DFT results

Formula & Symmetry & System & Method & Remark & Result \\
\hline
Ru & P63/mmc & ordered alloy with Sn on 1 of 16 Ru sites, neutral Ru15Sn cell of symmetry P-6m2, in tension along [0001], other stresses relaxed & RPBE & not checked against measurements; earlier instabilities weren't tested; the pure host has one before its peak & ideal strength in tension (first peak of the true stress vs. strain curve) 27.9 GPa; engineering strain corresponding to the ideal tensile strength 12.5 %; Δσ$_{ideal}$/σ$_{ideal}$(pure host) -30.1 % \\
interstitial O at the Σ5 (210)[001] symmetric tilt grain boundary in fcc Cu & - & one O atom per 0.14 nm² of boundary, pulled along its normal at 0 K with the lateral lattice held, 30-site bicrystal 3.6 Å across at its narrowest with boundaries 12 Å apart & DFT (PBEsol) & not checked against measurements; less sure, as a step didn't converge; a rearranged structure's, as it gave way in part first, so it may depend much on the loading steps; usually a few % past an instability & theoretical tensile strength (peak normal stress) 15.5 GPa \\
GeTe & R3m & polar rhombohedral structure, in tension along [10-1-1], other stresses relaxed & HSE06 on r2SCAN geometries & the same calculation in r2SCAN missed its lab check; a rough estimate, from a coarse k-mesh; the functionals may not fail in the same way & ideal tensile strength estimated at the r2SCAN peak strain 1.88 GPa \\
SnO$_2$ & P4$_2$/mnm, #136 & rutile-type structure, in tension along [100], other stresses relaxed & DFT (PBEsol) & the same calculation in r2SCAN missed its lab check; in r2SCAN an instability sets in before the peak & ideal strength in tension (first peak of the true stress vs. strain curve) 24.4 GPa \\